Simulation summary

formula  symmetry  system  method  result
LuAu₂B₂C  I4/mmm  at the lattice parameters of LuNi₂B₂C  DFT-PBEsol  c-axis resistivity–mean free path product 11.89 10⁻¹⁶ Ω m²
Ni  Fm-3m  spins alternating (001) planes  RPBE  c-axis resistivity–mean free path product 3.658 10⁻¹⁶ Ω m²; E − E(FM start) 62.60 meV per Ni atom
hexagonal close-packed Pb  -  -  DFT-PBE  c-axis resistivity–mean free path product 8.213 10⁻¹⁶ Ω m²
CdRhGe₃  I4mm  -  DFT-PBEsol  c-axis resistivity–mean free path product 29.46 10⁻¹⁶ Ω m²
NbZr₂N₃  P-3m1  at the lattice parameters of HfZr₂N₃  DFT-PBEsol  c-axis resistivity–mean free path product 8.240 10⁻¹⁶ Ω m²
ε-TiH₂  -  -  RPBE  c-axis resistivity–mean free path product 13.96 10⁻¹⁶ Ω m²
TiCoCuNi  P4mm  -  DFT-PBEsol  c-axis resistivity–mean free path product 34.76 10⁻¹⁶ Ω m²
hcp Hf  P63/mmc  -  DFT (LDA)  c-axis resistivity–mean free path product 10.82 10⁻¹⁶ Ω m²
V₂ZrSi₂  I4/mmm  at the lattice parameters of Co₂ZrSi₂  DFT-PBEsol  c-axis resistivity–mean free path product 23.43 10⁻¹⁶ Ω m²
ReC₂  P6₃/mmc  at the lattice parameters of ReB₂  DFT-PBEsol  c-axis resistivity–mean free path product 3.364 10⁻¹⁶ Ω m²
YNi₂Si₂  I4/mmm  -  DFT-PBEsol  c-axis resistivity–mean free path product 7.552 10⁻¹⁶ Ω m²
TaNbWC₃  I4mm  -  DFT-PBE  c-axis resistivity–mean free path product 10.91 10⁻¹⁶ Ω m²
SnPbGe₂  R3m  -  DFT-PBEsol  c-axis resistivity–mean free path product 71.13 10⁻¹⁶ Ω m²
hcp Ag  P6₃/mmc  -  DFT-PBEsol  c-axis resistivity–mean free path product 8.925 10⁻¹⁶ Ω m²
SrRu₂As₂  I4/mmm  -  DFT-PBEsol  c-axis resistivity–mean free path product 17.84 10⁻¹⁶ Ω m²
RuIrNiAl₃  P4mm  -  DFT-PBE  c-axis resistivity–mean free path product 26.06 10⁻¹⁶ Ω m²
TiCuW₂  R3m  at the lattice parameters of TiCuAl₂  DFT-PBEsol  c-axis resistivity–mean free path product 20.86 10⁻¹⁶ Ω m²
ThCr2Si2-type LaCo₂Si₂  I4/mmm  -  DFT-PBE  c-axis resistivity–mean free path product 9.224 10⁻¹⁶ Ω m²
LaAl₂Ge₂  P-3m1  -  DFT-PBEsol  c-axis resistivity–mean free path product 57.17 10⁻¹⁶ Ω m²
LaCuAl₃  I4mm  -  DFT-PBE  c-axis resistivity–mean free path product 24.93 10⁻¹⁶ Ω m²
Pt2Al3  P-3m1  at 4 GPa  DFT-PBE  c-axis resistivity–mean free path product 27.47 10⁻¹⁶ Ω m²
YCd₂Ge₂  P-3m1  -  DFT-PBE  c-axis resistivity–mean free path product 15.38 10⁻¹⁶ Ω m²
L10 NiCu  -  -  revPBE  c-axis resistivity–mean free path product 9.221 10⁻¹⁶ Ω m²
rutile-type IrO₂  -  -  DFT-PBEsol  c-axis resistivity–mean free path product 15.41 10⁻¹⁶ Ω m²